DFT results

PBEsol ΔSCF on r²SCAN+rVV10 geometries predicts that an O atom (in C2H3O2; bonded to C, and to Hf of the surface; one of 2 alike) of reacted acetic acid (split into C2H3O2 (on Hf) and H (on O)) on am-HfO2 with a surface F concentration of 6.7 at./nm² (0.84 nm⁻² coverage) (remark: not checked against measurements; one small patch, and a learned potential made the glass; the surface is metastable, as it has a lower form; other products may be lower) has an O 1s core-level shift with respect to C-bound O in gaseous AcOH of -0.37 eV. PBEsol ΔSCF on HSE06 geometries gives an O atom (bonded to 3 Al at 1.76 to 1.93 Å; 4.4 Å from the defect's centre; 1.4 Å into the amorphous Al2O3 from the interface at the N face (000-1) of Al0.25Ga0.75N) at an O vacancy (charge +2; 1.1 Å into the amorphous Al2O3 from the interface at the N face (000-1) of Al0.25Ga0.75N) in a stack of Al2O3/Al0.25Ga0.75N(0001) stack (remark: atoms' shifts narrowly missed their lab check; one small model of the interface; the glass has partly ordered; includes a wider rearrangement of the stack; not converged with the cell's size) an O 1s binding energy shift with respect to the same atom without the defect of 1.55 eV and an initial-state contribution to the O 1s core-level shift relative to the same atom without the defect of 1.42 eV. PBEsol ΔSCF on r²SCAN+rVV10 geometries gives an O atom (in a molecule with no bond to the surface; bonded to 2 H; accepting an H bond from O, donating an H bond to O) of intact adsorbed H2O on non-crystalline SiO2 carrying 4.1 OH per nm² of surface (0.69 nm⁻² coverage) (remark: not checked against measurements; one small patch, and a learned potential made the glass; the surface is metastable, as it has a lower form) an O 1s XPS peak shift in binding energy, referenced to O with 2 bonded H neighbours in H2O vapour of -0.81 eV. r²SCAN ΔSCF on HSE06 geometries gives an O atom (bonded to 1 Si at 1.60 Å and 1 Al at 1.73 Å with an angle of 109°; 4.7 Å from the defect's centre; 0.5 Å into the amorphous Al2O3 from the interface) at an O vacancy (charge 0; 1.7 Å into the amorphous SiO2 from the interface) in a stack of amorphous Al2O3 on amorphous SiO2 (remark: atoms' shifts narrowly missed their lab check; one small model of the interface) an O 1s binding energy shift with respect to the same atom without the defect of 0.03 eV. PBEsol ΔSCF on HSE06 geometries gives an O atom (bonded to 4 Al at 1.87 to 2.25 Å; 2.5 Å into the amorphous Al2O3 from the interface) in a stack of a-Al2O3-coated a-InGa3Zn2O8 (remark: atoms' shifts narrowly missed their lab check; one small model of the interface; includes this model's interface dipole) an oxygen 1s binding energy minus its average over the interior of the amorphous InGa3Zn2O8 layer of 1.10 eV, an O 1s binding-energy shift in the initial-state approximation, referenced to the mean line inside the amorphous InGa3Zn2O8 layer of 0.26 eV and a final-state part of the O 1s CLS (vs. a-InGa3Zn2O8 interior mean) of 0.84 eV. r²SCAN ΔSCF predicts that an O atom (neighbours Zn at 1.92 Å (which has 4 O), In at 2.12 Å (6 O), In at 2.17 Å (6 O); 2.61 Å from the defect) at interstitial H (charge -1; as H on metal; nearest metals Zn at 1.7 Å, In at 1.7 Å, Zn at 2.5 Å, In at 3.1 Å and In at 3.3 Å) in amorphous In-Ga-Zn oxide (In:Ga:Zn = 5:1:3) (remark: not checked against measurements; a learned potential made the glass; usually not the lowest form at this charge; without the cell's charged background, about 0.2 eV higher per unit of positive charge) has a ΔEB(O 1s) with respect to the pristine-film O average of -0.94 eV. r²SCAN ΔSCF on HSE06 geometries gives an O atom (bonded to 3 Al at 1.75 to 1.97 Å; 2.1 Å from the defect's centre; 3.2 Å into the amorphous Al2O3 from the interface at the Ga face (0001) of GaN) at an O vacancy (charge +2; 3.6 Å into the amorphous Al2O3 from the interface at the Ga face (0001) of GaN) in a stack of Al2O3 on GaN(0001) (remark: atoms' shifts narrowly missed their lab check; one small model of the interface; the glass has partly ordered; includes a wider rearrangement of the stack) an oxygen 1s binding energy minus its average over the interior of the amorphous Al2O3 lacking the defect of 0.38 eV. r²SCAN ΔSCF on HSE06+D3(BJ) geometries predicts that an O atom (bonded to 4 Hf at 2.06 to 2.44 Å; 4.2 Å from the defect's centre; 4.0 Å into the amorphous HfO2 from the interface) at an O vacancy (charge +2; 6.1 Å into the amorphous HfO2 from the interface) in a stack of a-HfO2 on monolayer MoS2 (remark: atoms' shifts narrowly missed their lab check; one small model of the interface; includes a wider rearrangement of the stack) has an O 1s binding energy shift with respect to the same atom without the defect of 0.86 eV. HSE06 ΔSCF on r²SCAN geometries gives an O atom (of a hydroxyl; neighbours Zn at 2.03 Å (which has 4 O), Zn at 2.07 Å (4 O), In at 2.27 Å (6 O); H at 0.988 Å; 0.99 Å from the defect) at interstitial H (charge +1; as a hydroxyl; nearest metals Zn at 2.2 Å, Zn at 2.5 Å, Zn at 2.5 Å, In at 2.7 Å and Zn at 3.1 Å) in amorphous In-Ga-Zn oxide (In:Ga:Zn = 1:1:2) (remark: a learned potential made the glass; without the cell's charged background, about 0.2 eV higher per unit of positive charge) a ΔEB(O 1s) with respect to the pristine-film O average of 1.68 eV. HSE06 ΔSCF on r²SCAN geometries gives an O atom (neighbours In at 2.10 Å (which has 5 O), In at 2.12 Å (5 O), In at 2.13 Å (5 O); 2.85 Å from the defect) at an O vacancy (charge +2; the missing O was bonded to 1 In, 1 Ga and 1 Zn; nearest metals Zn at 2.3 Å, In at 2.6 Å, Ga at 2.7 Å, Zn at 3.2 Å and In at 3.4 Å) in InGaZnO4 in the amorphous state (remark: not checked against measurements; a learned potential made the glass; without the cell's charged background, about 0.2 eV higher per unit of positive charge) a ΔEB(O 1s) with respect to the pristine-film O average of 0.13 eV. PBEsol ΔSCF on r²SCAN geometries predicts that the (Nb_Sn–In_Sn) defect complex in tetragonal rutile stannic oxide (charge 0, atom: O with 1 Nb at 1.91 Å, 1 Sn at 2.08 Å and 1 In at 2.25 Å, 1.9 Å from the defect) (remark: such values missed their lab check) has an O 1s core-level shift relative to the perfect crystal of -0.01 eV. HSE06 ΔSCF on r²SCAN geometries predicts that interstitial O next to interstitial O in alpha-Al2O3 (space group R-3c) (charge 0, atom: O with 4 Al at 1.80 to 2.12 Å and 1 O at 2.19 Å, 2.5 Å from the defect) (remark: such values missed their lab check) has an O 1s core-level shift relative to the perfect crystal of -0.58 eV. PBEsol ΔSCF on r²SCAN geometries gives Sb_Y in cubic yttrium(III) oxide (charge 0, on the Y site with 6 O at 2.28 Å, atom: O with 1 Sb at 2.14 Å and 3 Y at 2.32 to 2.42 Å, 2.1 Å from the defect) (remark: such values missed their lab check) an O 1s core-level shift relative to the perfect crystal of 0.32 eV. HSE06 ΔSCF gives an O atom (bonded to 1 Si at 1.64 Å and 2 Hf at 2.07 to 2.31 Å; 1.4 Å into the amorphous HfO2 from the SiO2/HfO2 interface nearest the channel's upper face) in a stack of Al-doped HfO2/SiO2 gate stack on Si(001) (remark: atoms' shifts narrowly missed their lab check; one small model of the interface; includes this model's interface dipole) an O 1s core-level shift relative to the mean binding energy inside the amorphous SiO2 on the channel's top face of -0.14 eV. r²SCAN ΔSCF on HSE06 geometries predicts that an O atom (bonded to 1 Zr at 2.08 Å and 2 Hf at 2.12 to 2.16 Å; 4.4 Å into the amorphous Hf0.5Zr0.5O2 from the SiO2/Hf0.5Zr0.5O2 interface nearest the channel's upper face) in a stack of Hf0.5Zr0.5O2/SiO2 gate stack on Si(001) (remark: atoms' shifts narrowly missed their lab check; one small model of the interface; a final state kept from drawing electrons into an empty level; includes this model's interface dipole) has an O 1s core-level shift relative to the mean binding energy inside the amorphous SiO2 on the channel's top face of -1.77 eV. r²SCAN ΔSCF on r²SCAN+rVV10 geometries gives an O atom (bonded to C and Al, and to Ir of the surface) of intact adsorbed AlMe2(OiPr) on bare Ir(111) surface (0.98 nm⁻² coverage) (remark: not checked against measurements; partly dissociated, with a bond stretched by over 18%) a core-level O 1s binding-energy shift (relative to O bonded to C and Al in gaseous AlMe2(OiPr), after adding the adsorbate-free surface's work function) of -0.21 eV, an initial-state part of the O 1s shift (relative to O bonded to C and Al in gaseous AlMe2(OiPr), after adding the adsorbate-free surface's work function) of 2.59 eV and a final-state (screening) part of the O 1s shift (relative to O bonded to C and Al in gaseous AlMe2(OiPr), after adding the adsorbate-free surface's work function) of -2.80 eV. r²SCAN ΔSCF on r²SCAN+rVV10 geometries predicts that an O atom (bonded to 3 Ge of the surface) of reacted O3 (split into O (on Ge) and O2 (on Ge)) on p(2×2) asymmetric-dimer reconstruction of clean Ge(100) (0.78 nm⁻² coverage) (remark: not checked against measurements; other products may be lower) has a ΔEB(O 1s) relative to O-bound O in O3 gas of -5.99 eV, an O 1s core-level shift in the initial-state approximation (referenced to O bonded to O in gas-phase O3) of -2.13 eV and a final-state part of ΔBE(O 1s) vs. O bonded to O in O3(g) of -3.86 eV. HSE06 ΔSCF on r²SCAN geometries predicts that an O atom (neighbours Ga at 1.84 Å (which has 4 O), Ga at 1.84 Å (3 O), Zn at 1.96 Å (4 O); 2.39 Å from the defect) at an O vacancy holding one H (charge -1; as H on metal; the missing O was bonded to 3 Ga; nearest metals Ga at 1.8 Å, Ga at 2.4 Å, Ga at 2.5 Å, Ga at 2.6 Å and Zn at 3.0 Å) in amorphous Ga-Zn-O with Ga:Zn = 2:1 (remark: not checked against measurements; a learned potential made the glass; metals trap two of the electrons, and in HSE06 such forms are almost never as stable as charge +1; without the cell's charged background, about 0.2 eV higher per unit of positive charge) has a ΔEB(O 1s) with respect to the pristine-film O average of -0.51 eV. PBEsol ΔSCF on r²SCAN geometries predicts that Pt_Hf in ordered Hf0.5Zr0.5O2 (space group Pc) (polar orthorhombic phase, Hf and Zr in alternate (001) planes, charge 0, atom: O with 1 Pt at 2.00 Å and 2 Zr at 2.04 to 2.21 Å, 2.0 Å from the defect) (remark: such values missed their lab check) has an O 1s binding energy shift with respect to the corresponding site in the pristine bulk of 0.48 eV and an O 1s XPS chemical shift vs. the mean of all oxygen sites in the defect-free crystal of 0.26 eV. PBEsol ΔSCF on HSE06 geometries gives an O atom (bonded to 2 Si at 1.62 Å with an angle of 132°; 3.8 Å from the defect's centre; 3.0 Å into the amorphous SiO2 from the interface) at a Si dangling bond (backed by three Si, a model of the Pb1 centre) with added Cl (charge 0; at the interface) in a stack of SiO2 on (001)-oriented Si (remark: atoms' shifts narrowly missed their lab check; one small model of the interface) an oxygen 1s binding energy minus its average over the interior of the amorphous SiO2 lacking the defect of -0.34 eV, an initial-state term of the O 1s XPS chemical shift, measured from the mean peak position within the amorphous SiO2 layer of the model without the defect of -0.10 eV and a screening contribution to the O 1s binding-energy shift with respect to the average inside the a-SiO2 without the defect of -0.24 eV. r²SCAN ΔSCF gives an O atom (neighbours Zn at 1.93 Å (which has 4 O), Zn at 2.02 Å (4 O), Zn at 2.05 Å (4 O), In at 2.26 Å (5 O); 3.93 Å from the defect) at an O vacancy holding one H (charge -1; as H on metal; the missing O was bonded to 3 In and 1 Ga; nearest metals Ga at 1.6 Å, In at 2.2 Å, In at 2.4 Å, In at 2.5 Å and Ga at 3.4 Å) in amorphous 2:1:2 indium-gallium-zinc oxide (remark: not checked against measurements; a learned potential made the glass; the structure isn't a minimum in HSE06; it may ionize in a larger cell; metals trap two of the electrons, and in HSE06 such forms are almost never as stable as charge +1; without the cell's charged background, about 0.2 eV higher per unit of positive charge) a ΔEB(O 1s) with respect to the pristine-film O average of -0.78 eV. LAK ΔSCF on r²SCAN geometries gives an O atom (of a hydroxyl; neighbours Zn at 1.99 Å (which has 4 O), Zn at 2.02 Å (4 O), Zn at 2.14 Å (4 O); H at 0.966 Å; 0.97 Å from the defect) at interstitial H (charge -1; as a hydroxyl; nearest metals Zn at 2.5 Å, Zn at 2.5 Å, Zn at 2.5 Å, Ga at 3.2 Å and Ga at 3.2 Å) in amorphous 1:2:1 indium-gallium-zinc oxide (remark: a learned potential made the glass; metals trap two of the electrons, and in HSE06 such forms are almost never as stable as charge +1; includes a lasting rearrangement of the glass; without the cell's charged background, about 0.2 eV higher per unit of positive charge) a ΔEB(O 1s) with respect to the pristine-film O average of 1.72 eV. r²SCAN ΔSCF on r²SCAN+rVV10 geometries predicts that an O atom (in O2; bonded to O, and to Si of the surface; accepting an H bond from N) of reacted O3 (split into O2 (on Si) and H2NO (with NH2 from the slab, with no bond to the surface)) on NH2/NH-terminated β-Si3N4(0001) with 6.0 NH2 nm⁻² and 6.0 NH nm⁻² (0.67 nm⁻² coverage) (remark: not checked against measurements; other products may be lower; less sure, as electrons probably drifted into a level that the hole pulls down) has a ΔEB(O 1s) relative to O-bound O in O3 gas of -5.05 eV and a final-state part of ΔBE(O 1s) vs. O bonded to O in O3(g) of -2.39 eV. HSE06 ΔSCF on r²SCAN geometries predicts that an O atom (neighbours Ga at 1.81 Å (which has 4 O), Zn at 1.94 Å (4 O), Ga at 1.98 Å (4 O); 2.94 Å from the defect) at an O vacancy (charge 0; the missing O was bonded to 1 In, 1 Ga and 2 Zn; nearest metals Ga at 1.6 Å, Zn at 1.7 Å, In at 2.4 Å, Zn at 2.6 Å and Zn at 3.3 Å) in amorphous 1:1:4 indium-gallium-zinc oxide (remark: not checked against measurements; a learned potential made the glass) has a ΔEB(O 1s) with respect to the pristine-film O average of -0.33 eV.